Computed values

Calculations on KCuMoS4 (I-4) with DD-r²SCANH with spin-orbit coupling yield a calculated band gap E_g of 2.3 eV.
With r²SCAN+U, we obtain for Ni₂BaF₆ (Fm3̄m) a calculated band gap E_g of 5.1 eV.
With r2SCAN, we obtain for Sr₃Cs₂I₈ (R3̄m) a calculated band gap E_g of 4.1 eV.
With PBE, we obtain for GdScSi2 (Pmn21) a calculated band gap E_g of 0.0 eV.